* Ga4HfPt2Zr (Amm2), at 8 GPa: DFT (r2SCAN) (remark: without LO-TO splitting) top optical phonon 271 cm⁻¹
* CuGaSeTe (I2_12_12_1): r2SCAN+D4 volume 24.2 Å³ per atom
* Nb5Pt3 (Cmmm): HSE03 theoretical band gap 0.00 eV
* Al3La2Sn (Pmm2): r2SCAN+D3(BJ) energy of formation -0.62 eV per atom
* CoPt7 (Fm-3m): LDA (VWN) (remark: doubtful) density of states within about 0.2 eV of the Fermi level 1.484 states/eV per atom, spin polarisation near the Fermi level -32.56 %
* CuGaIrPt (F-43m): DFT (r2SCAN) electron-phonon coupling constant λ 0.143, electrons' mean free path at 300 K 27.37 nm
* Sr8RuIr3 (Pm-3m), +1% uniaxial strain along [111]: hybrid DFT (HSE06) density of states within about 0.4 eV of the Fermi level 0.602 states/eV per atom, energy relative to the unstrained cell 0.121 meV/atom, uniaxial stress, positive in tension 0.148 GPa
* AlAs2B3P2 (P3m1), under biaxial strain of -2% in the (0001) plane: hybrid DFT (HSE06) volume 14.0 Å³ per atom
* V2WC2 (R3m): DFT-PBEsol resistivity at 300 K 28.1 μΩ cm
* Ti2Ru3Al (P4/mmm): MS-B86bl density of states within about 0.2 eV of the Fermi level 0.435 states/eV per atom
* As2Au2Ca (I4/mmm): MACE-MPA-0 (machine-learned potential) (remark: doubtful: it relaxed to a cell whose proportions differ from the given one's by over 8%) energy of formation -0.42 eV per atom
* ordered Al0.5In0.5O (I4mm): MACE-MPA-0 (machine-learned potential) lowest optical phonon at the zone centre (negative if imaginary) 180.8 cm⁻¹